{"formula": "amorphous SiO₂ film surface with an areal OH density of 4.1/nm²", "case": "reaction [C4H12NSi]* + Mo(C6H6)2 → [C4H12NSi]Mo(C6H6)* + C6H6 at a full inhibitor layer of bis(dimethylamino)dimethylsilane (bound by SiMe2(NMe2)2 + H* → SiC4H12N* + C2H7N; 2.1 per nm²), A = 1.45 nm², P = 10 Pa", "xc": "transition-state theory on rev-vdW-DF2//r²SCAN+rVV10", "remark": "not checked against measurements; a structure isn't fully relaxed; from a constrained structure, not a true saddle; one patch of a glass that a learned potential made; the slab has a lower form; with estimated vibrations", "log10(r_net / s⁻¹) per site at 150 °C, competing reactions neglected": -20.0, "log10(r_net / s⁻¹) per site at 250 °C, competing reactions neglected": -15.6, "log10(r_net / s⁻¹) per site at 350 °C, competing reactions neglected": -12.6}